DFT results

## monoclinic hafnium dioxide in P21/c, No. 14, Re-for-Hf substitution, total magnetization (μB): 1 for q = +2, 2 for q = +1
DD-r2SCAN results
remark: such values missed their lab check
PL FWHM (0 K, electron capture, initial charge +2): 0.55 eV